Relaxed structures from a DFT study of these cases:
- a Ga vacancy with added H near the interface of Al2O3 on GaN(0001)
- a Ga vacancy near the interface of Al2O3 on GaN(0001)

They can include metastable forms and reference structures, such as a clean host or a free molecule. Learned potentials proposed many of the starting structures, and made any amorphous part.

A periodic cell (Al52Ga74H5N75O79, charge +2), relaxed in HSE06:
285
Lattice="11.4785 0 0 -0.4415 11.47 0 -0.3313 -0.3754 23.6772" pbc="T T T"
N 7.875 5.487 0.039
N 0.815 10.082 0.032
N 8.76 2.446 0.107
N 2.541 4.001 0.081
N 10.971 4.781 0.136
N 6.559 0.166 0.248
N 0.354 1.689 0.192
N 4.766 6.259 0.175
N 6.98 8.547 0.159
N 3.931 9.358 0.213
N 1.703 7.057 0.253
N 10.057 7.827 0.272
N 9.177 10.894 0.255
Ga 5.182 1.477 0.686
Ga 2.174 2.192 0.707
Ga 7.372 3.731 0.677
Ga 2.563 10.623 0.747
Ga 10.49 3.005 0.781
Ga 4.325 4.468 0.758
Ga 1.24 5.244 0.811
Ga 9.589 6.004 0.805
Ga 6.572 6.747 0.783
Ga 3.496 7.568 0.832
Ga 0.353 8.349 0.822
Ga 10.983 11.337 0.787
Ga 8.322 0.723 0.855
Ga 8.706 9.088 0.874
Ga 5.692 9.825 0.851
N 5.197 1.454 2.673
N 2.123 2.217 2.673
N 10.507 2.983 2.729
N 7.4 3.737 2.676
N 4.315 4.505 2.718
N 1.232 5.272 2.746
N 6.536 6.803 2.743
N 2.546 10.637 2.707
N 10.962 11.388 2.73
N 8.301 0.699 2.785
N 9.612 6.023 2.751
N 3.442 7.578 2.765
N 0.352 8.329 2.75
N 8.728 9.109 2.801
N 5.654 9.868 2.786
Ga 3.438 0.952 3.339
Ga 5.644 3.23 3.338
Ga 6.52 0.2 3.381
Ga 0.364 1.711 3.352
Ga 8.732 2.494 3.374
Ga 2.554 3.993 3.364
Ga 10.945 4.765 3.39
Ga 7.842 5.511 3.364
Ga 4.766 6.292 3.367
Ga 1.674 7.055 3.391
Ga 10.056 7.814 3.383
Ga 6.966 8.586 3.418
Ga 3.869 9.374 3.378
Ga 0.795 10.107 3.371
Ga 9.195 10.895 3.402
N 6.526 0.209 5.343
N 3.418 0.965 5.304
N 0.358 1.717 5.316
N 8.738 2.488 5.337
N 5.633 3.249 5.302
N 2.538 4.018 5.324
N 10.935 4.773 5.349
N 7.831 5.538 5.321
N 4.748 6.332 5.327
N 1.658 7.06 5.329
N 10.033 7.823 5.325
N 3.84 9.398 5.345
N 0.769 10.087 5.304
N 6.957 8.627 5.372
N 9.21 10.905 5.366
Ga -0.035 -0.08 5.949
Ga 5.18 1.472 5.947
Ga 7.398 3.758 5.947
Ga 4.31 4.538 5.923
Ga 2.481 10.663 5.93
Ga 8.309 0.696 5.97
Ga 2.109 2.243 5.971
Ga 10.51 2.984 5.967
Ga 1.217 5.295 5.989
Ga 9.596 6.049 5.966
Ga 6.521 6.829 5.954
Ga 3.402 7.603 5.954
Ga 0.317 8.312 6.004
Ga 8.75 9.116 5.981
Ga 5.607 9.9 5.968
N 0.198 -0.046 7.93
N 8.366 0.661 7.944
N 5.166 1.48 7.909
N 2.112 2.296 7.946
N 10.514 2.974 7.941
N 7.391 3.756 7.904
N 4.309 4.578 7.874
N 9.555 6.032 7.923
N 6.515 6.873 7.911
N 3.367 7.648 7.922
N 0.265 8.216 7.892
N 5.524 9.934 7.934
N 2.284 10.807 7.904
N 1.202 5.292 7.972
N 8.757 9.14 7.95
H 0.667 9.69 8.383
Ga 6.522 0.233 8.539
Ga 8.73 2.483 8.522
Ga 5.61 3.28 8.492
Ga 2.567 4.063 8.533
Ga 10.884 4.792 8.55
Ga 7.805 5.555 8.538
Ga 4.729 6.378 8.476
Ga 6.943 8.687 8.504
Ga 3.702 9.45 8.545
N 0.927 10.698 8.55
Ga 3.398 1.026 8.597
Ga 0.385 1.756 8.625
Ga 1.6 7.119 8.565
Ga 10.059 7.803 8.575
Ga 9.333 10.88 8.587
N 5.582 3.301 10.429
N 4.728 6.393 10.412
N 6.467 0.29 10.494
N 8.703 2.505 10.466
N 2.567 4.069 10.504
N 10.839 4.805 10.542
N 7.771 5.576 10.513
N 6.966 8.744 10.452
N 3.738 9.471 10.513
N 3.34 0.981 10.572
N 0.325 1.721 10.632
N 1.631 7.139 10.603
N 10.045 7.806 10.575
N 9.271 10.936 10.566
Ga 7.344 3.763 11.036
Ga 1.18 5.298 10.99
Ga 6.474 6.926 11.006
Ga 5.584 9.976 11.043
Ga 8.257 0.724 11.126
Ga 10.427 3.008 11.113
Ga 4.345 4.621 11.061
Ga 3.435 7.648 11.095
Ga 8.765 9.159 11.108
Ga 5.128 1.561 11.151
Ga 2.094 2.323 11.191
Ga 9.489 6.053 11.253
Ga 2.492 10.715 11.292
Ga 0.258 8.234 11.392
Ga -0.158 0.032 11.458
O 0.69 10.103 11.456
H 8.341 0.649 12.669
O 1.009 5.107 12.82
O 6.535 7.411 12.777
O 7.252 3.395 12.861
O 4.683 4.753 12.935
O 3.853 7.555 12.899
O 5.36 10.023 12.89
O 4.836 1.859 12.952
O 1.78 2.571 13.021
O 9.123 8.963 12.975
O 10.322 3.017 13.058
O 8.986 6.161 13.152
O 0.181 7.874 13.317
O 2.59 10.957 13.25
O -0.059 0.121 13.549
Al 8.075 7.667 13.587
Al 5.548 3.285 13.739
Al 0.398 3.683 13.755
Al 5.295 8.368 13.811
Al 8.646 2.897 13.855
Al 4 6.094 13.898
Al 0.808 6.37 14.012
Al 4.246 10.884 13.968
Al 10.465 8.942 14.335
Al 1.132 11.154 14.284
Al 2.702 2.501 14.52
O 8.576 1.291 14.711
O -0.372 5.226 14.813
O 2.421 6.179 14.758
O 6.992 8.536 14.834
Al 10.143 0.419 14.9
Al 9.267 5.715 14.933
O 4.078 3.513 15.032
O 5.087 6.844 15.031
O 4.324 9.437 15.009
O 5.23 0.592 15.163
O 6.616 2.924 15.207
O 8.944 3.979 15.161
O 9.664 7.556 15.217
O 0.597 9.737 15.232
O 9.409 10.194 15.235
O 1.262 3.286 15.323
O 2.166 0.974 15.392
Al 6.938 1.14 15.562
O 7.511 5.867 15.703
Al 7.937 9.566 15.946
Al 6.496 7.259 16.131
O 10.798 1.334 16.288
Al 7.467 4.122 16.309
O 7.026 10.964 16.379
Al 2.418 6.471 16.512
Al 0.978 1.99 16.628
Al -0.176 4.988 16.606
Al 4.082 9.134 16.695
Al 4.673 0.868 16.834
Al 4.355 3.934 16.75
O 2.55 8.229 16.758
O 0.743 6.406 16.858
Al 0.973 9.143 16.904
O 9.709 5.739 17.04
O 7.953 8.228 17.101
Al 9.608 7.539 17.168
O 6.294 1.437 17.29
O 5.313 7.993 17.343
O 3.826 2.336 17.361
O 5.948 4.431 17.393
O 3.255 5.2 17.395
O 10.789 8.874 17.418
O -0.018 3.444 17.467
O 4.027 10.723 17.527
Al 9.875 2.289 17.68
O 8.611 3.568 17.682
Al 7.297 0.232 17.99
O 1.575 1.409 18.231
O 8.839 0.922 18.266
O 1.597 9.844 18.46
Al 9.084 5.036 18.667
O 9.78 7.312 19.033
Al 3.315 2.314 19.106
Al 5.094 7.643 19.074
Al 10.313 9.238 19.147
Al 5.906 4.601 19.231
O 6.01 10.781 19.236
Al 1.582 -0.062 19.252
O 2.133 3.693 19.334
O -0.574 10.964 19.306
O 10.596 2.122 19.365
Al 0.319 3.417 19.405
O 10.744 4.923 19.409
Al 2.942 5.315 19.386
O 4.668 5.978 19.406
O 1.702 6.64 19.427
O 3.782 8.796 19.407
O 8.722 10.075 19.358
Al 4.182 10.62 19.439
Al 9.917 0.451 19.606
O 3.48 0.561 19.617
O 4.821 3.252 19.702
O 7.588 5.088 19.659
Al 1.983 8.436 19.671
Al -0.175 6.647 19.808
O 6.519 8.056 19.936
Al 7.167 9.629 19.878
O 0.188 8.496 20.113
O 1.635 -0.311 21.138
O 9.298 0.619 21.318
O 6.763 2.101 21.321
O 0.535 3.58 21.306
O 3.064 5.118 21.302
O 4.041 10.593 21.351
O 3.383 2.268 21.498
O 5.835 4.774 21.505
O 10.797 6.285 21.538
O 2.097 8.634 21.484
Al 5.269 2.937 21.578
O 8.999 3.837 21.578
O 7.271 9.72 21.637
Al 3.202 0.43 21.699
Al 7.634 5.102 21.669
O 8.037 6.886 21.708
O 4.854 7.621 21.742
O 10.05 9.245 21.72
Al 0.513 9.562 21.769
Al 8.368 2.12 21.902
Al 2.238 3.635 21.88
Al 10.63 4.503 21.946
Al 6.654 8.04 21.908
Al 4.496 5.88 21.997
Al 3.705 8.981 22.05
Al 9.645 7.506 22.123
Al 8.79 10.471 22.11
H 6.261 -0.25 22.906
H 0.005 1.305 22.851
H 1.38 6.705 22.913
N 5.27 2.86 23.638
N 3.117 0.51 23.654

A periodic cell (Al52Ga74H5N75O79, charge +1, net moment 1 μB), relaxed in HSE06:
285
Lattice="11.4785 0 0 -0.4415 11.47 0 -0.3313 -0.3754 23.6772" pbc="T T T"
N 7.871 5.506 0.046
N 0.798 10.099 0.036
N 8.75 2.464 0.123
N 2.534 4.012 0.07
N 10.963 4.79 0.13
N 6.545 0.182 0.231
N 0.339 1.697 0.193
N 4.753 6.275 0.168
N 6.968 8.562 0.154
N 3.91 9.375 0.187
N 1.687 7.073 0.252
N 10.053 7.842 0.292
N 9.161 10.897 0.279
Ga 5.165 1.493 0.667
Ga 2.158 2.205 0.696
Ga 7.363 3.748 0.675
Ga 4.314 4.481 0.748
Ga 2.548 10.638 0.737
Ga 10.482 3.017 0.779
Ga 1.233 5.253 0.795
Ga 9.584 6.013 0.801
Ga 6.56 6.759 0.771
Ga 3.484 7.582 0.812
Ga 0.347 8.37 0.833
Ga 5.674 9.839 0.821
Ga 10.968 11.349 0.796
Ga 8.305 0.736 0.853
Ga 8.689 9.095 0.882
N 5.183 1.461 2.654
N 2.102 2.222 2.666
N 10.498 2.988 2.728
N 7.388 3.746 2.673
N 4.301 4.508 2.711
N 1.223 5.282 2.737
N 9.606 6.03 2.75
N 6.523 6.803 2.732
N 3.431 7.577 2.749
N 2.534 10.639 2.704
N 10.947 11.392 2.738
N 8.283 0.704 2.78
N 0.349 8.349 2.77
N 8.716 9.109 2.807
N 5.643 9.871 2.756
Ga 3.427 0.96 3.317
Ga 5.632 3.233 3.325
Ga 6.498 0.201 3.36
Ga 0.346 1.71 3.365
Ga 8.717 2.501 3.361
Ga 2.541 3.996 3.351
Ga 10.937 4.769 3.378
Ga 7.833 5.516 3.354
Ga 4.755 6.29 3.353
Ga 1.668 7.061 3.384
Ga 10.049 7.818 3.377
Ga 6.948 8.586 3.398
Ga 3.865 9.37 3.352
Ga 0.783 10.134 3.395
Ga 9.177 10.902 3.405
N 6.489 0.199 5.313
N 3.408 0.968 5.274
N 0.332 1.709 5.324
N 8.716 2.492 5.316
N 5.622 3.245 5.29
N 2.522 4.014 5.314
N 10.928 4.778 5.333
N 7.829 5.538 5.31
N 4.739 6.314 5.313
N 1.649 7.065 5.337
N 10.044 7.826 5.328
N 6.942 8.608 5.345
N 3.853 9.369 5.306
N 0.764 10.128 5.349
N 9.173 10.901 5.355
Ga 8.263 0.703 5.941
Ga 5.161 1.47 5.938
Ga 2.091 2.229 5.947
Ga 7.384 3.759 5.939
Ga 4.297 4.524 5.916
Ga 6.51 6.816 5.944
Ga 3.412 7.59 5.947
Ga 0.325 8.342 5.946
Ga 2.527 10.654 5.895
Ga 10.485 2.99 5.951
Ga 1.206 5.287 5.978
Ga 9.591 6.046 5.954
Ga 8.724 9.108 5.951
Ga 5.61 9.888 5.954
Ga 11.381 -0.068 6.063
N 2.732 10.73 7.82
N 8.221 0.705 7.893
N 5.129 1.484 7.895
N 2.078 2.255 7.912
N 10.469 3.023 7.908
N 7.377 3.767 7.893
N 4.286 4.545 7.866
N 9.575 6.06 7.911
N 6.509 6.836 7.895
N 3.392 7.6 7.914
N 0.3 8.296 7.915
N 8.725 9.102 7.904
N 5.593 9.899 7.918
N 11.343 -0.033 7.994
N 1.187 5.313 7.963
H 0.447 9.273 8.183
Ga 6.459 0.233 8.545
Ga 0.31 1.728 8.511
Ga 8.705 2.478 8.506
Ga 5.603 3.265 8.493
Ga 2.542 4.027 8.526
Ga 7.814 5.548 8.541
Ga 4.742 6.322 8.486
Ga 6.951 8.635 8.506
Ga 9.144 10.908 8.479
Ga 3.372 1.003 8.599
Ga 10.873 4.791 8.563
Ga 1.654 7.093 8.597
Ga 10.012 7.816 8.583
Ga 3.84 9.357 8.574
N 5.588 3.269 10.425
N 4.745 6.351 10.415
N 6.961 8.687 10.444
N 6.42 0.271 10.505
N 0.321 1.736 10.528
N 8.703 2.473 10.451
N 2.574 4.016 10.492
N 10.848 4.779 10.546
N 7.784 5.544 10.509
N 10.046 7.774 10.543
N 3.76 9.41 10.522
N 9.125 10.891 10.453
N 3.325 0.923 10.558
N 1.649 7.087 10.595
Ga -0.149 -0.071 10.782
Ga 7.353 3.73 11.037
Ga 1.191 5.238 11.012
Ga 5.602 9.936 11.049
Ga 8.221 0.704 11.142
Ga 10.424 2.973 11.116
Ga 4.351 4.581 11.072
Ga 6.49 6.883 11.052
Ga 3.459 7.602 11.124
Ga 8.751 9.127 11.103
Ga 5.091 1.55 11.179
Ga 2.086 2.259 11.178
Ga 9.497 6.023 11.268
Ga 0.257 8.161 11.404
Ga 2.54 10.66 11.37
N 0.605 10.112 11.576
H 8.3 0.61 12.676
O 1.093 4.992 12.84
O 6.627 7.366 12.818
O 7.295 3.358 12.858
O 4.767 4.78 12.914
O 3.909 7.507 12.91
O 9.154 8.937 12.921
O 5.415 9.947 12.878
O 0.096 10.497 12.923
O 4.726 1.99 12.952
O 1.833 2.434 13.011
O 10.374 2.99 13.048
O 9.06 6.122 13.146
O 2.703 10.855 13.22
O 0.228 7.751 13.269
Al 8.179 7.656 13.649
Al 5.6 3.319 13.754
Al 0.5 3.531 13.774
Al 5.364 8.328 13.814
Al 8.705 2.894 13.87
Al 4.058 6.059 13.93
Al 0.864 6.283 14.007
Al 4.312 10.81 13.975
Al 10.619 9.051 14.172
Al 1.272 11.122 14.396
Al 2.884 2.39 14.473
O 8.641 1.308 14.71
O -0.282 5.164 14.849
O 2.472 6.15 14.774
O 7.029 8.586 14.839
Al 9.355 5.71 14.937
O 5.517 0.497 15.013
O 0.391 0.731 14.996
O 4.134 3.588 15.017
O 4.369 9.377 15.012
O 5.14 6.833 15.053
O 9.69 7.61 15.127
O 6.663 2.969 15.22
O 8.97 3.996 15.171
O 9.49 10.228 15.162
Al 10.141 0.494 15.312
O 2.996 0.788 15.313
O 1.372 3.098 15.316
O 0.733 9.608 15.262
Al 7.029 1.169 15.585
O 7.564 5.928 15.68
Al 8.014 9.619 15.921
Al 6.543 7.308 16.138
Al 7.478 4.202 16.299
Al 4.493 0.849 16.532
Al 2.456 6.48 16.516
O 7.285 11.073 16.512
Al 0.671 1.936 16.576
Al 4.359 3.948 16.747
Al -0.132 5.052 16.651
Al 4.114 9.138 16.696
O 10.372 1.454 16.753
O 0.763 6.517 16.834
O 2.625 8.203 16.831
Al 0.995 9.042 16.916
O 9.756 5.801 16.959
Al 9.635 7.581 17.068
O 7.998 8.27 17.077
O 6.177 1.409 17.2
O 3.856 2.369 17.351
O 5.943 4.507 17.38
O 3.241 5.202 17.429
O 5.361 8.022 17.364
O 10.777 8.888 17.447
O 0.042 3.535 17.498
O 3.996 10.742 17.463
O 8.54 3.792 17.768
O 1.487 1.3 18.026
Al 9.621 2.437 17.984
Al 7.188 0.332 18.051
O 1.566 9.818 18.479
O 8.553 1.153 18.695
Al 9.088 5.321 18.702
O 9.71 7.189 18.993
Al 3.419 2.341 19.064
Al 5.09 7.668 19.084
Al 10.292 9.307 19.132
Al 1.547 -0.035 19.175
Al 5.928 4.644 19.209
O 5.931 10.785 19.237
O -0.614 11.008 19.329
Al 0.342 3.453 19.377
O 2.173 3.645 19.364
O 10.746 4.948 19.426
Al 2.943 5.313 19.382
O 4.667 6 19.425
O 1.683 6.633 19.444
O 3.761 8.804 19.418
O 8.697 10.107 19.363
Al 4.111 10.646 19.364
O 10.596 2.182 19.477
O 3.407 0.598 19.588
Al 9.883 0.499 19.681
O 4.877 3.275 19.709
O 7.567 5.193 19.71
Al 1.954 8.435 19.665
Al -0.188 6.652 19.823
Al 7.129 9.683 19.877
O 6.513 8.093 19.951
O 0.12 8.481 20.087
O 1.601 -0.289 21.126
O 0.549 3.624 21.305
O 3.063 5.134 21.298
O 3.988 10.62 21.316
O 9.33 0.634 21.407
O 6.753 2.089 21.368
O 3.422 2.284 21.521
O 5.829 4.788 21.546
O 2.048 8.646 21.474
Al 5.276 2.954 21.593
O 8.98 3.856 21.59
O 10.779 6.305 21.553
O 7.252 9.76 21.642
Al 3.171 0.452 21.672
Al 7.623 5.135 21.665
O 8.032 6.924 21.732
O 4.837 7.647 21.742
O 10.039 9.264 21.74
Al 0.487 9.599 21.767
Al 8.364 2.136 21.916
Al 2.249 3.642 21.858
Al 10.623 4.511 21.928
Al 6.642 8.071 21.897
Al 4.492 5.9 21.985
Al 3.672 9.007 22.012
Al 9.639 7.527 22.144
Al 8.776 10.48 22.139
H 6.255 -0.222 22.89
H -0.02 1.303 22.851
H 1.35 6.728 22.912
N 3.098 0.523 23.646
N 5.265 2.878 23.653

A periodic cell (Al52Ga74H5N75O79, charge +1, net moment 1 μB), relaxed in HSE06:
285
Lattice="11.4785 0 0 -0.4415 11.47 0 -0.3313 -0.3754 23.6772" pbc="T T T"
N 7.861 5.503 0.043
N 0.793 10.092 0.039
N 8.74 2.462 0.113
N 2.526 4.012 0.072
N 10.954 4.791 0.122
N 6.538 0.177 0.228
N 0.335 1.693 0.191
N 4.748 6.27 0.167
N 6.961 8.558 0.15
N 3.904 9.369 0.185
N 1.682 7.067 0.253
N 10.046 7.836 0.291
N 9.154 10.893 0.282
Ga 5.161 1.49 0.662
Ga 2.158 2.203 0.686
Ga 7.354 3.744 0.668
Ga 4.31 4.475 0.743
Ga 2.545 10.633 0.732
Ga 8.298 0.737 0.842
Ga 10.473 3.016 0.762
Ga 1.224 5.247 0.793
Ga 9.576 6.008 0.796
Ga 6.554 6.755 0.766
Ga 3.481 7.576 0.808
Ga 0.342 8.361 0.827
Ga 5.67 9.833 0.816
Ga 10.965 11.343 0.789
Ga 8.683 9.086 0.874
N 5.188 1.451 2.656
N 2.113 2.214 2.659
N 10.499 2.983 2.716
N 7.396 3.736 2.673
N 4.306 4.497 2.71
N 1.227 5.269 2.739
N 6.529 6.793 2.73
N 3.436 7.566 2.748
N 2.542 10.63 2.705
N 10.952 11.383 2.738
N 8.284 0.7 2.771
N 9.612 6.021 2.75
N 0.354 8.337 2.769
N 8.721 9.094 2.8
N 5.651 9.861 2.756
Ga 3.434 0.953 3.315
Ga 0.355 1.714 3.333
Ga 5.64 3.224 3.322
Ga 4.763 6.278 3.349
Ga 3.875 9.357 3.347
Ga 6.505 0.192 3.356
Ga 8.725 2.492 3.359
Ga 2.549 3.985 3.35
Ga 10.941 4.758 3.378
Ga 7.84 5.505 3.351
Ga 1.675 7.047 3.381
Ga 10.054 7.807 3.376
Ga 6.955 8.572 3.395
Ga 0.795 10.119 3.377
Ga 9.169 10.888 3.373
N 6.512 0.186 5.313
N 3.424 0.956 5.278
N 0.351 1.712 5.295
N 8.741 2.473 5.322
N 5.643 3.231 5.289
N 2.539 3.992 5.316
N 10.943 4.757 5.338
N 7.849 5.522 5.309
N 4.757 6.296 5.309
N 1.664 7.048 5.337
N 10.061 7.813 5.334
N 6.966 8.591 5.344
N 3.871 9.353 5.303
N 0.784 10.113 5.348
N 9.173 10.882 5.325
Ga 11.382 -0.068 5.908
Ga 8.283 0.686 5.946
Ga 5.184 1.457 5.935
Ga 7.406 3.743 5.94
Ga 4.315 4.505 5.917
Ga 6.529 6.797 5.941
Ga 3.432 7.57 5.941
Ga 0.342 8.321 5.949
Ga 5.634 9.872 5.946
Ga 2.555 10.641 5.891
Ga 2.104 2.211 5.958
Ga 10.507 2.972 5.965
Ga 1.224 5.265 5.98
Ga 9.608 6.028 5.957
Ga 8.743 9.094 5.959
N 11.226 0.092 7.844
N 2.767 10.712 7.82
N 8.279 0.675 7.906
N 5.174 1.463 7.889
N 2.096 2.215 7.932
N 10.514 2.967 7.934
N 7.416 3.744 7.893
N 4.311 4.517 7.866
N 9.606 6.028 7.913
N 6.54 6.813 7.89
N 3.422 7.573 7.901
N 0.331 8.26 7.919
N 8.766 9.088 7.919
N 5.635 9.88 7.902
N 1.214 5.27 7.96
H 0.547 9.198 8.252
Ga 6.498 0.206 8.549
Ga 8.733 2.458 8.532
Ga 5.639 3.248 8.497
Ga 2.574 3.996 8.544
Ga 4.773 6.297 8.488
Ga 6.978 8.607 8.511
Ga 3.425 0.992 8.612
Ga 10.902 4.762 8.581
Ga 7.842 5.527 8.553
Ga 1.694 7.044 8.596
Ga 10.04 7.782 8.602
Ga 3.889 9.327 8.562
Ga 9.141 10.863 8.589
Ga 0.366 1.731 8.652
N 5.629 3.258 10.42
N 4.781 6.323 10.411
N 6.995 8.666 10.442
N 6.479 0.247 10.495
N 8.737 2.456 10.468
N 2.6 3.974 10.507
N 7.812 5.531 10.514
N 10.068 7.745 10.548
N 3.848 9.374 10.489
N 9.208 10.883 10.522
N 3.39 0.926 10.551
N 0.345 1.65 10.63
N 10.874 4.747 10.554
N 1.696 7.024 10.571
N 0.799 9.992 10.933
Ga 7.387 3.719 11.049
Ga 1.222 5.205 11.02
Ga 4.38 4.558 11.075
Ga 6.515 6.868 11.072
Ga 3.491 7.581 11.103
Ga 8.776 9.103 11.108
Ga 5.643 9.919 11.061
Ga 8.266 0.682 11.166
Ga 5.154 1.53 11.168
Ga 2.127 2.222 11.233
Ga 10.46 2.942 11.151
Ga -0.116 -0.15 11.298
Ga 9.523 6.01 11.284
Ga 0.318 8.161 11.331
Ga 2.589 10.625 11.268
H 8.325 0.622 12.703
O 1.089 5.022 12.847
O 6.611 7.39 12.829
O 4.809 1.943 12.928
O 7.313 3.371 12.868
O 4.766 4.773 12.918
O 3.9 7.503 12.893
O 9.103 8.959 12.927
O 5.356 9.98 12.875
O 1.833 2.457 13.062
O 10.381 3 13.078
O 9.044 6.131 13.142
O -0.21 10.709 13.082
O 2.603 10.858 13.14
O 0.225 7.819 13.214
Al 5.599 3.304 13.748
Al 8.164 7.672 13.675
Al 0.489 3.586 13.805
Al 5.324 8.365 13.814
Al 8.707 2.904 13.894
Al 4.043 6.065 13.924
Al 0.843 6.349 13.982
Al 4.213 10.866 13.953
Al 10.585 9.19 14.104
Al 1.157 11.159 14.344
Al 2.821 2.414 14.562
O 8.642 1.326 14.744
O -0.295 5.206 14.836
O 2.448 6.183 14.764
Al 9.337 5.732 14.932
O 6.985 8.616 14.851
O 5.514 0.484 15.016
O 4.118 3.589 15.008
O 4.292 9.408 14.985
O 5.106 6.855 15.055
O 9.647 7.626 15.11
O 0.397 0.791 15.161
O 6.655 2.979 15.221
O 8.967 4.016 15.186
O 0.708 9.636 15.24
O 9.449 10.252 15.211
O 3.007 0.77 15.266
Al 10.13 0.51 15.377
O 1.338 3.15 15.37
Al 7.014 1.174 15.592
O 7.536 5.944 15.668
Al 7.972 9.639 15.941
Al 6.513 7.323 16.133
Al 7.46 4.222 16.297
Al 4.487 0.847 16.513
Al 2.432 6.494 16.511
O 7.257 11.094 16.546
Al 0.618 1.974 16.645
Al -0.154 5.063 16.642
Al 4.345 3.961 16.739
Al 4.08 9.156 16.674
O 10.32 1.455 16.838
O 2.591 8.221 16.835
O 0.747 6.511 16.854
Al 0.976 9.088 16.894
O 9.736 5.822 16.96
Al 9.618 7.605 17.037
O 7.972 8.277 17.084
O 6.147 1.434 17.203
O 3.816 2.373 17.304
O 5.922 4.52 17.375
O 3.228 5.216 17.42
O 5.33 8.046 17.355
O 10.765 8.9 17.438
O -0.003 3.559 17.52
O 3.976 10.753 17.462
O 8.505 3.822 17.777
Al 9.554 2.46 18.035
Al 7.146 0.36 18.072
O 1.494 1.391 18.121
O 1.548 9.85 18.474
Al 9.062 5.355 18.704
O 8.493 1.18 18.753
Al 3.314 2.331 18.997
O 9.696 7.213 18.997
Al 5.069 7.681 19.073
Al 10.275 9.316 19.119
Al 1.529 -0.02 19.205
Al 5.893 4.644 19.205
O 5.905 10.792 19.247
O -0.634 11.026 19.316
Al 0.308 3.466 19.39
O 2.136 3.678 19.365
Al 2.925 5.325 19.379
O 4.646 6.015 19.425
O 1.664 6.647 19.447
O 3.74 8.815 19.422
O 8.682 10.121 19.367
Al 4.088 10.653 19.361
O 10.553 2.201 19.507
O 10.707 4.96 19.455
O 3.39 0.604 19.599
Al 9.857 0.504 19.685
O 4.813 3.28 19.682
O 7.535 5.207 19.71
Al 1.935 8.449 19.653
Al -0.203 6.668 19.82
O 6.492 8.102 19.945
Al 7.111 9.692 19.873
O 0.106 8.503 20.083
O 1.58 -0.282 21.136
O 0.532 3.626 21.313
O 3.043 5.144 21.302
O 3.972 10.623 21.321
O 9.315 0.633 21.415
O 6.731 2.099 21.354
O 3.403 2.288 21.544
O 5.805 4.78 21.536
O 2.033 8.651 21.47
Al 5.241 2.95 21.561
O 8.96 3.862 21.588
O 10.777 6.321 21.558
O 7.24 9.76 21.641
Al 3.161 0.458 21.67
Al 7.601 5.134 21.653
O 8.018 6.924 21.73
O 4.825 7.647 21.745
O 10.027 9.266 21.748
Al 0.473 9.596 21.764
Al 8.344 2.14 21.902
Al 2.234 3.648 21.855
Al 10.605 4.523 21.913
Al 6.629 8.071 21.889
Al 4.477 5.901 21.98
Al 3.659 9.007 22.005
Al 9.626 7.529 22.142
Al 8.763 10.479 22.138
H -0.023 1.297 22.849
H 6.244 -0.23 22.886
H 1.345 6.719 22.912
N 3.092 0.517 23.648
N 5.258 2.872 23.652
